Calculated properties

r2SCAN0 gives RbTaF6 (Fm-3m) a computed bandgap energy of 10.18 eV.
HSE06 predicts that Rb₄Fe₃Cl₁₂ (I4/mmm) has a computed bandgap energy of 1.94 eV.
HSE06 predicts that CaZn₂As₂ (P3̄m1) has a computed bandgap energy of 1.30 eV.
HSE06 gives K2InBi (I41cd) a computed bandgap energy of 0.67 eV.